SCAN run on H2CdO2 in P-3m1, In substituting for Cd, under +1% of biaxial strain in the (0001) plane (on the ordered crystal's own axes), 1 in 6 (remark: doubtful: it includes the strain energy of another functional's geometry) finished: substitution energy = 0.14 eV